DFT results

DFT (r2SCAN) gives the Al_Ga–Be_Ga pair in beta-Ga2O3 in C2/m, #12 (defect charge -1, Ga sites with CN = 6 (host Ga–O 1.94–2.07 Å) and CN = 4 (host Ga–O 1.84–1.87 Å)) a QTAIM charge of a single Ga atom 4.1 Å away from the defect centre of 1.99 e.